Within harmonic transition-state theory on RPBE//rev-vdW-DF2, CHCO(ads) → CHC(ads) + O(ads) on Ru(0001) at an O precoverage of 11.8 nm⁻² (1.02 nm² cell) is found to have a lg(k_rev/s⁻¹) at 300 °C, site-normalised, unit coverages of -2.8. Within harmonic transition-state theory on RPBE//rev-vdW-DF2, the reaction MoH(Cp)* → MoH* + (Cp)* on Si-terminated tetragonal MoSi2(112) (remark: the surface itself rearranges; no saddle, and the path may rise further) is found to have a lg(k_rev/s⁻¹) at 300 °C, site-normalised, unit coverages of 13.1.